Calculated properties

YRh2GeAs (space group I4mm)
functional: DFT (PBEsol)
bulk modulus: 149 GPa

Ba4FeCoO6 (space group C2/m)
functional: CHGNet 0.3.0 (machine-learned potential)
bulk modulus: 59 GPa